[r2SCAN+rVV10] Mn2SCl2 (C2/m), Fe substituting for Mn, 1 in 12: net spin magnetization integrated over the cell = 1 Bohr magnetons, maximum site-projected spin moment = 4.462 Bohr magnetons
[r2SCAN+D3(BJ)-ATM] HfTiNbPd (P4mm): atomic volume = 17 Å³ per atom
[GGA-PBEsol] ordered RbLiSe₀.₅Te₀.₅ (P4mm): C44 = 10.05 GPa, VRH Poisson's ratio = 0.255, longitudinal acoustic velocity (polycrystalline average) = 3.198 km/s, vt (polycrystal) = 1.835 km/s, Debye temperature from elastic constants = 198.4 K
[PET-OMat-S (machine-learned potential)] Sn₂Ni₈Sb (Immm), neutral vacancy on the tin sublattice (VSn), supercell size: 33 atoms, reference: pure elements: defect formation enthalpy ΔHf = 3.1 eV
[GGA-PBEsol] ordered Mg₀.₂₅Zn₀.₇₅S₀.₅Te₀.₂₅Se₀.₂₅ (Pm): formation enthalpy = -0.8 eV/atom
[r²SCAN] Mg5VO6 (C2/m), N substituting for O (site 2 of 2), 1 in 18: substitution energy E_sub = 3.4 eV
[HSE06+D3(BJ)] W₃NbS₆Te₂ (Cm), neutral vacancy on the sulfur sublattice (VS) (site 2 of 6), cell size N_atoms = 24: DOS within ~0.4 eV of EF = 0.226 states/eV per atom
[GGA-PBEsol] AlCoNbLi (F4̄3m), titanium atom occupying a niobium lattice site (TiNb), site fraction 1/16: theoretical max. energy gap near EF = 0.486 eV, theoretical gap between the highest occupied and lowest unoccupied levels = 0.000 eV
[r²SCAN] AlPt₆Ta (P4/mmm), silicon atom occupying an aluminum lattice site (SiAl), site fraction 1/4: cell parameter a = 3.934 angstrom, unit-cell parameter c = 7.874 angstrom, mean dopant–neighbour distance over the 12 closest atoms = 2.767 angstrom, lattice volume change on a per-atom basis = 0.099 %
[GGA-PBEsol] CeSF (P4/nmm): net magnetic moment μ = 0.3 Bohr magnetons per atom
[MACE-MPA-0 (machine-learned potential)] RhTaO4 (P2/c), (001) surface, 10.2 Å film: specific surface energy = 1.2 J m⁻²
[SCAN+rVV10] Al₄Cu₂Co (R3̄m), neutral antisite cobalt on the copper sublattice (CoCu), cell size N_atoms = 28: DOS within ~0.4 eV of EF = 0.410 states/eV per atom, spin polarisation of the electronic states near the Fermi level = -20.05 %, net spin magnetization integrated over the cell = 4.15 Bohr magnetons, maximum site-projected spin moment = 1.077 Bohr magnetons
[HSE] La4N2O3 (C2/m), (010) surface, 7.3 Å film: theoretical E_gap = 2.3 eV
[GGA-PBEsol] Sn₄In₄AuAg₃ (P4̄3m): formation enthalpy = -0.1 eV/atom
[GGA-PBEsol] (100)-oriented CrAs₂ surface (C2/m), 15.3 Å thick film: DOS within ~0.2 eV of EF = 0.568 states/eV per atom, spin polarisation of the electronic states near the Fermi level = -6.53 %, maximum site-projected spin moment = 1.449 Bohr magnetons
[GGA-PBEsol] RhNi3Al4 (P4/mmm), Co substituting for Ni (site 1 of 2), 1 in 12: substitution energy E_sub = 0.2 eV
[GGA-PBEsol] (112̄0)-oriented NiCoTaSi₃ surface (R3m), 7.7 Å thick film: DOS within ~0.2 eV of EF = 0.420 states/eV per atom
[GGA-PBEsol] (112̄0)-oriented Sr₂CN₂F₂ surface (P3̄m1), 4.0 Å thick film: ionisation energy = 4.6 eV
[r²SCAN] ordered Sr₀.₂Ca₀.₈O (C2/m): formation enthalpy = -3.2 eV/atom
[GGA-PBEsol] MgTaPt2 (P4/mmm), (110) surface, 6.1 Å film (remark: doubtful): DOS within ~0.2 eV of EF = 0.581 states/eV per atom
[r²SCAN] CoZrHfSi₂ (I4̄m2) (remark: doubtful: it includes the strain energy of another functional's geometry): formation enthalpy = -0.5 eV/atom
[GGA-PBEsol] AuAgCu2 (Pmmm), (110) surface, 4.4 Å film: specific surface energy = 1.2 J m⁻²
[WC] Y3Rh2PdIn3 (P-62m), (10-10) surface, 12.9 Å film: work function = 3.0 eV
[r²SCAN] Nb₅Se₄ (I4/m), arsenic atom occupying a niobium lattice site (AsNb) (12-fold site), site fraction 1/15: DOS within ~0.4 eV of EF = 0.431 states/eV per atom